Within r²SCAN on r²SCAN+rVV10 geometries, an I atom (in I3Si; bonded to Si) of reacted SiI4 (split into I3Si (on Ti) and I (on Ti)) on clean TiN(100) (coverage 0.86 per nm²) (remark: other products may be lower; a charge-transfer final state, so the main line may lie higher) is found to have a Bader charge of I with the core hole (hole charge included) of 0.02 e and an adsorbate's uptake of Bader electrons in response to core ionisation (overstates the charge transfer) of 0.72.

Within r²SCAN on r²SCAN+rVV10 geometries, an I atom (bonded to 3 Ir of the surface) of reacted TiI4 (split into I3Ti (on Ir and O) and I (on Ir)) on Ir(111)-(2×2) with 0.25 ML of O in fcc sites (coverage 0.98 per nm²) (remark: other products may be lower) is found to have a Bader effective charge of iodine in the ground state of 0.10 e, a Bader charge of I with the core hole (hole charge included) of 0.21 e and an adsorbate's uptake of Bader electrons in response to core ionisation (overstates the charge transfer) of 0.92.

An I atom (bonded to Si) of intact adsorbed SiI4 on adsorbate-free (111) surface of CoSi2 with Si/Co/Si as its top three atomic layers (coverage 0.91 per nm²) was studied in r²SCAN on r²SCAN+rVV10 geometries (remark: at best metastable, as a reacted form is lower; a charge-transfer final state, so the main line may lie higher), where its Bader charge of I with the core hole (hole charge included) equals 0.02 e and its adsorbate's uptake of Bader electrons in response to core ionisation (overstates the charge transfer) equals 0.78.

Migration of the I interstitial in nickel monosilicide in No. 62 (at rest I takes a site of Si and pushes that atom out, at the highest saddle for diffusion along [010], I next to 5 Ni and 4 Si, host Ni/Si displaced off the lattice sites) was studied in r²SCAN, where its net Bader charge of iodine equals -0.08 e and its V_Bader(I) equals 19.6 Å³.